* HCOO* on PF$_3$-precovered Ir(111), 2.9 PF$_3$ nm⁻², 1.03 nm² surface supercell: rev-vdW-DF2 nearest-neighbour O_ads–Ir_surf distance 2.11 Å, O–C bond length in the adsorbate 1.27 Å, C–H bond length in the adsorbate 1.10 Å